DFT results

* TiW2AlC2 (P63/mmc), Ga substituting for Al, 1 in 8: GAM (remark: doubtful: it includes the strain energy of another functional's geometry) substitution energy E_sub -0.12 eV
* Ga₄Al₄Te₃Se₅ (P3m1), point defect Sb_Se (site 2 of 5), substituted fraction x = 1/20: HSE06+D3(BJ) (remark: doubtful: it includes the strain energy of another functional's geometry) substitution energy E_sub 2.52 eV
* MgZr₂As₂ (P4/mbm), point defect Sc_Zr, substituted fraction x = 1/12: r2SCAN substitution energy E_sub -0.42 eV
* chalcopyrite ZnGeP₂ (I-42d), point defect Ti_Ge, substituted fraction x = 1/8: SG4 substitution energy E_sub -0.14 eV
* BaMgBiF (P4/nmm), point defect Ag_Mg, substituted fraction x = 1/8: LDA (remark: doubtful: it includes the strain energy of another functional's geometry) substitution energy E_sub 1.02 eV
* B20 CoSi (P213), W substituting for Co, 1 in 16: r2SCAN+rVV10 substitution energy E_sub 2.48 eV
* Ti3AlC (R-3m), Mo substituting for Al, 1 in 7: r2SCAN substitution energy E_sub 1.56 eV
* Ba6IrPt2 (R-3), Ca substituting for Ba, 1 in 24: r2SCAN substitution energy E_sub 0.08 eV
* ZrPdSi (Pnma), point defect Ti_Zr, substituted fraction x = 1/8: LDA (remark: doubtful: it includes the strain energy of another functional's geometry) substitution energy E_sub 0.63 eV
* MoWO6 (P4mm), Nb substituting for W, 1 in 4: WC (remark: doubtful: it includes the strain energy of another functional's geometry) substitution energy E_sub 0.01 eV
* beta-B₃Si, point defect Pd_B (site 2 of 4), substituted fraction x = 1/24: HSE06 (remark: doubtful: it includes the strain energy of another functional's geometry) substitution energy E_sub 4.30 eV
* TiNb₃Co₈ (P3m1), point defect Ta_Nb (next to 12 Co and 4 Nb), substituted fraction x = 1/9: r2SCAN+rVV10 (remark: doubtful: it includes the strain energy of another functional's geometry) substitution energy E_sub -0.09 eV
* kesterite-type Cu₂ZnSnSe₄, point defect B_Sn, substituted fraction x = 1/4: r2SCAN substitution energy E_sub 1.40 eV
* Hf₄Zr₃C₂N₅ (Cm), point defect S_C (next to 3 Hf and 3 Zr), substituted fraction x = 1/6: r2SCAN substitution energy E_sub 0.18 eV
* Mo₄SSe₂Te₅ (Cm), point defect As_Se (site 2 of 2), substituted fraction x = 1/4: LDA (remark: doubtful: it includes the strain energy of another functional's geometry) substitution energy E_sub 1.19 eV
* Rb₂NaTlF₆ (Fm-3m), point defect Pb_Tl, substituted fraction x = 1/4: HSE06 substitution energy E_sub -0.14 eV
* SC16 GaAs (Pa-3), Bi substituting for As, 1 in 16: LDA (remark: doubtful: it includes the strain energy of another functional's geometry) substitution energy E_sub 0.95 eV
* cubic perovskite SrSiO₃, point defect Au_Si, substituted fraction x = 1/8: BLYP+D3(BJ) (remark: doubtful: it includes the strain energy of another functional's geometry) substitution energy E_sub 11.09 eV
* SrCuBi (R3m), point defect Ni_Cu (7-fold site), substituted fraction x = 1/8: PET-OMat-S (machine-learned potential) substitution energy E_sub 0.35 eV
* SrB<sub>2</sub>F<sub>8</sub> (C2/m, No. 12), zinc at the boron position, 1 of 8 replaced: HSE06 (remark: doubtful: it includes the strain energy of another functional's geometry) substitution energy E_sub 6.96 eV
* wolframite-type MgMoO₄, point defect Na_Mo, substituted fraction x = 1/4: r2SCAN substitution energy E_sub 11.87 eV
* InGa₆P₇ (P1), point defect Si_P (site 4 of 4), substituted fraction x = 1/21: HSE06 (remark: doubtful: it includes the strain energy of another functional's geometry) substitution energy E_sub 2.35 eV
* wurtzstannite Cu₂ZnSnS₄, point defect Te_S (site 1 of 3), substituted fraction x = 1/16: optB86b-vdW (remark: doubtful: it includes the strain energy of another functional's geometry) substitution energy E_sub 1.14 eV
* Rh₂NiZn₃ (P-3m1), point defect Al_Zn (next to 1 Ni, 7 Rh and 6 Zn), substituted fraction x = 1/18: r2SCAN+rVV10 substitution energy E_sub -1.62 eV